Computed values

According to r2SCAN, a Cu interstitial defect in baddeleyite-type hafnium oxide (spin state with total moment 1 μB for defect charge 0 and 0 μB for defect charge -1) (remark: one charge is never the lowest (negative U); such values missed their lab check) has a reorganisation energy λ for q = 0, starting at the q = -1 equilibrium geometry of 0.95 eV, a dimensionless Huang–Rhys coupling constant S for the defect relaxing in charge state 0 from its charge -1 geometry of 27, a ħω_eff, charge state q = 0, along the 0/-1 configuration coordinate of 28 meV, a reorganisation energy λ for q = -1, starting at the q = 0 equilibrium geometry of 0.86 eV, a dimensionless Huang–Rhys coupling constant S for the defect relaxing in charge state -1 from its charge 0 geometry of 23 and a ħω_eff, charge state q = -1, along the 0/-1 configuration coordinate of 29 meV.